Simulation summary

When Ba4Hf3TiO12 (Amm2) is calculated with r2SCAN, the rms vibrational amplitude of Ti in the a direction at 298 K is 0.055 Å, the rms displacement of Ti along the b axis at 298 K is 0.076 Å, the rms displacement of Ti along c at 298 K is 0.067 Å, the rms vibrational amplitude of O in the a direction at 298 K is 0.087 Å, the rms displacement of O along the b axis at 298 K is 0.089 Å and the rms displacement of O along c at 298 K is 0.089 Å. We ran r2SCAN+rVV10 on Sc2CaSe4 (P2/m, no. 10) and found that its mean atomic volume is 25 Å³ per atom. We ran r2SCAN on LaFrF4 (Pnma, no. 62) and found that its computed Eg (direct) is 6.87 eV, its computed SOC-corrected band gap is 6.67 eV and its computed min. direct gap (incl. SOC) is 6.70 eV. When K2CdPb (Cmcm) is calculated with r2SCAN + spin-orbit coupling (remark: The undoped crystal's own electrons and holes change the coefficient by 10 μV/K or more up to 10¹⁸ per cm³ at 300 K, up to 10²⁰ at 600 K and up to 10²⁰ at 900 K, and the second set's often at heavier doping and lower temperature too. Those values, of which some even have their sign reversed, hang on the gap, and on giving electrons and holes the same relaxation time. r2SCAN usually makes a gap too narrow. HSE06 gives these bands a gap of 0.36 eV), the ratio of c-axis electrical conductivity to relaxation time at 300 K without doping is 0.068 ×10¹⁸ per Ω m s, the ratio of c-axis electrical conductivity to relaxation time at 600 K without doping is 2.2 ×10¹⁸ per Ω m s and the ratio of c-axis electrical conductivity to relaxation time at 900 K without doping is 9.2 ×10¹⁸ per Ω m s.